First-principles data

Within MACE-MPA-0 (machine-learned potential), MgHg4O5 in I4/m is found to have a Hill shear modulus of 19.74 GPa, an aggregate Young's modulus Y (VRH) of 53.66 GPa, an elastic modulus C11 of 71.21 GPa, an elastic modulus C12 of 47.51 GPa, an elastic modulus C13 of 73.57 GPa and an elastic modulus C33 of 126.2 GPa. A neutral vacancy on the Mg sublattice (site 1 of 3) in NiCrMg6O8 in P4/mmm (32-atom cell) was studied in HSE06 hybrid DFT, where its net spin magnetization integrated over the cell equals 10 μ_B and its highest spin moment of any atom equals 2.642 μ_B. Al5P2AsSb2 in Imm2 was studied in TASK, where its average electron effective mass equals 0.33 m_0. Within r2SCAN meta-GGA, a neutral vacancy on the B sublattice (6-fold site) in NiRh3B2 in C2/m (36-atom cell) is found to have a mean outward NN displacement Δr around the defect of -0.050 angstrom and a maximum host-atom displacement of 0.146 angstrom. Within PBEsol+DMFT, Co8Ir3Fe3 in Cmmm is found to have a largest paramagnetic-state d-shell local moment at long times of 2.123 μ_B and a maximum short-time (τ = 0) d-shell moment of 2.558 μ_B. Within BEEF-vdW, Y8Ge5S in I-4 is found to have a DOS near E_F (about ±0.4 eV) of 0.690 states/eV per atom. Within HSE06 hybrid DFT, a Re dopant on an Au site in A15 AuTa3 (1 in 8) is found to have a DOS near E_F (about ±0.4 eV) of 0.810 states/eV per atom. Within PET-OMat-S (machine-learned potential), La4CSe3 in P2/c (remark: without LO-TO splitting) is found to have an ω_max(Γ) of 289 cm⁻¹. Within r2SCAN meta-GGA, a Ni2YSiP(100) slab in I4mm (5.8 Å film) is found to have an E_surf of 1.8 J/m2. a La2GdO3(10-10) slab in P-3m1 (9.2 Å film) was studied in r2SCAN meta-GGA, where its E_surf equals 1.1 J/m2. Within HLE17, an Al2Ga3As2Sb3(100) slab in I-4m2 (6.3 Å film) (remark: doubtful: the cells may differ in a second way, such as a distortion that only some of them made, so their differences needn't come from the stated change) is found to have an ionization potential (IP) of 5.9 eV. Within DFT (PBEsol), neutral antisite Al on the Ni sublattice in Al3Ni2Sc in P63/mmc (48-atom cell) is found to have a DOS near E_F (about ±0.4 eV) of 0.435 states/eV per atom. Within HSE06 hybrid DFT, an Al2CuPd6(001) slab in Fmmm (12.1 Å film) is found to have a computed energy band gap of 0.0 eV. Within HSE06 hybrid DFT, a Cl dopant on a F site (site 2 of 3) in Y2CsF7 in Cmmm (1 in 21) is found to have a computed largest energy gap near the Fermi level of 8.028 eV and a computed gap between the highest occupied and lowest unoccupied levels of 8.028 eV. Neutral antisite N on the As sublattice in B3NPAs in Cm (24-atom cell, from the pure elements) was studied in r2SCAN meta-GGA, where its formation enthalpy equals -0.5 eV. Within rMS-RPBEl, the neutral Ag self-interstitial in ZrAgKF6 in P312 (27-atom cell, from the pure elements) (remark: doubtful: it includes the strain energy of another functional's geometry) is found to have a formation enthalpy of 2.6 eV. An Au dopant on a Zn site in ZnCdSi2As4 in I-4 (1 in 8) was studied in r2SCAN0, where its computed largest energy gap near the Fermi level equals 1.242 eV and its highest spin moment of any atom equals 0.158 μ_B. The (110) surface of Nb5Cu in P4/mmm (9.3 Å film) was studied in DFT (PBEsol), where its DOS near E_F (about ±0.2 eV) equals 1.074 states/eV per atom. Fe4PtPd in P2/m was studied in DFT (PBEsol), where its volume per atom equals 13 Å^3/atom. Neutral antisite Al on the Nb sublattice in Al3Cu3NbTa in P4mm (32-atom cell) was studied in DFT (PBEsol), where its DOS near E_F (about ±0.4 eV) equals 0.484 states/eV per atom. A Hg dopant on an In site (site 1 of 4) in Al3In4PAs6 in R3m (1 in 12) was studied in DFT (PBEsol) (remark: doubtful: it relaxed to a cell whose proportions differ from the given one's by over 8%), where its ΔE_sub equals 1.1 eV. SnGe2Te3 in P21/m was studied in r2SCAN meta-GGA (remark: doubtful: it includes the strain energy of another functional's geometry), where its E_f equals -0.1 eV per atom. ZnAl5Fe8Ge2 in I4mm (far pair) was studied in r2SCAN meta-GGA, where its unit-cell parameter a equals 5.604 angstrom, its cell parameter along the c axis equals 24.84 angstrom and its d_min(Zn–Zn) equals 5.180 angstrom. a TiZr3Hf4(010) slab in Pmn21 (12.6 Å film) was studied in r2SCAN+SOC, where its workfunction equals 3.1 eV.